C49-titanium disilicide, uniaxially strained by +3% along [001]
functional: DFT-r2SCAN
longest Si–neighbour distance in the first coordination sphere: 3.184 angstrom
mean transverse normal strain: -0.710 %